Calculated properties

Within HSE06, the C_Si defect near the SiO2/4H-SiC interface, polar-face model 3 (4H-SiC(0001)/a-SiO2, Si face, interface 1, 5.1 Å into a-SiO2, site coordinated by 4 O) (remark: one site in one model; shallow levels aren't counted) is found to have a stable charge state across the 4H-SiC band gap of 0.00 e.